First-principles data

Within optB86b-vdW, tetragonal BaPbTeIF [No. 129] is found to have a magnetic moment of 0.0 μ_B/atom.
trigonal AlBPN [No. 156] was studied in HSE06, where its magnetic moment equals 0.0 μ_B/atom.
Within r²SCAN+rVV10, hexagonal Li2MgO2 [No. 194] is found to have a magnetic moment of 0.0 μ_B/atom.
Within r²SCAN+rVV10, LiAl3As2S2 [Pmc21] is found to have a magnetic moment of 0.0 μ_B/atom.
MgAl2Se4 [R-3m] was studied in r²SCANh, where its magnetic moment equals 0.0 μ_B/atom.
cubic calcium pyroarsenate (Ca2As2O7) [No. 227] was studied in HSE06, where its magnetic moment equals 0.0 μ_B/atom.
Within PBEsol, tetragonal NaCu4Cd7 [No. 127] is found to have a magnetic moment of 0.0 μ_B/atom.
KInTe2 [R3m] was studied in r²SCAN+rVV10, where its magnetic moment equals 0.0 μ_B/atom.
Within r²SCAN+rVV10, tetragonal KBaTeF [No. 129] is found to have a magnetic moment of 0.0 μ_B/atom.
TaCoSi [Pnma] was studied in PBEsol, where its magnetic moment equals 0.0 μ_B/atom.
tetragonal Mg2ZrRh2 [No. 139] was studied in r2SCAN, where its magnetic moment equals 0.0 μ_B/atom.
Within r2SCAN, Ag2SeS [I-42d] is found to have a magnetic moment of 0.0 μ_B/atom.
trigonal Cs8PbSn7I8O48 [No. 149] was studied in r²SCANh, where its magnetic moment equals 0.0 μ_B/atom.
chalcopyrite CuBSe2 was studied in r2SCAN, where its magnetic moment equals 0.0 μ_B/atom.
Within r²SCAN+rVV10, triclinic CoTa2F12·2H2O [No. 2] is found to have a magnetic moment of 0.0 μ_B/atom.
orthorhombic ScSeS [No. 62] was studied in r²SCAN+rVV10, where its magnetic moment equals 0.0 μ_B/atom.